Calculated properties

Mo3Fe (No. 223), (321) slab; DFT (PBEsol); specific surface energy: 3.3 J m-2
ZnCoSe2 (No. 115), (114) slab; r2SCAN+rVV10; specific surface energy: 0.7 J m-2
ZrTiCr2Ge2 (No. 26), (102) slab; r2SCAN meta-GGA; specific surface energy: 1.6 J m-2
Mg2HgCdTe4 (I-4), (100) surface; r2SCAN+rVV10; specific surface energy: 0.6 J m-2
Co3B (No. 63), (011) slab; r2SCAN meta-GGA; specific surface energy: 2.6 J m-2
ScTi4Mn2 (No. 139), (001) slab; r2SCAN meta-GGA; specific surface energy: 1.9 J m-2
CeSiC2 (No. 122), (111) slab; r2SCAN meta-GGA; specific surface energy: 1.4 J m-2
TaAsTe (No. 71), (001) slab; r2SCAN meta-GGA; specific surface energy: 0.2 J m-2
Li5MgSbTe2 (No. 156), (0001) slab; r2SCAN+rVV10; specific surface energy: 0.3 J m-2
NaTlBr4 (No. 14), (010) slab; r2SCAN+rVV10; specific surface energy: 0.1 J m-2
Li2O (Fddd), (511) surface; r2SCAN meta-GGA (remark: perhaps lowered by a distortion); specific surface energy: 0.1 J m-2
MoMn4C2 (No. 4), (011) slab; r2SCAN meta-GGA; specific surface energy: 2.1 J m-2
Na2In3Bi3 (No. 156), (01-11) slab; DFT (PBEsol); specific surface energy: 0.4 J m-2
AlAsO4 (No. 152), (01-12) slab; r2SCAN+rVV10; specific surface energy: 1.0 J m-2
Ba3SrMg2Ir2O12 (No. 224), (221) slab; r2SCAN meta-GGA (remark: may be polar); specific surface energy: 1.3 J m-2
CsFeMoO5 (No. 19), (102) slab; r2SCAN meta-GGA (remark: perhaps lowered by a distortion); specific surface energy: 0.4 J m-2
V2Pd4Au3 (Immm), (001) surface; r2SCAN meta-GGA; specific surface energy: 1.0 J m-2
monoclinic N2O4 (No. 14), (10-1) slab; r2SCAN+rVV10; specific surface energy: 0.2 J m-2
FeMoF6 (P2/c), (111) surface; r2SCAN+U; specific surface energy: 0.8 J m-2
SiO2 (No. 122), (211) slab; r2SCAN meta-GGA (remark: may be polar); specific surface energy: 2.0 J m-2; vs measured: SiO2 (phase not stated): mean surface energy 0.287 J/m² (surface free energy in vacuo)
La2MgGeO6 (No. 43), (100) slab; r2SCAN meta-GGA; specific surface energy: 1.3 J m-2
GaBS3 (R-3c), (10-14) surface; r2SCAN meta-GGA; specific surface energy: 0.1 J m-2
Cd2PbAs2 (P-3m1), (01-12) surface; r2SCAN+rVV10; specific surface energy: 0.6 J m-2
As2TeS2 (No. 36), (100) slab; r2SCAN+rVV10 (remark: perhaps lowered by a distortion); specific surface energy: 0.3 J m-2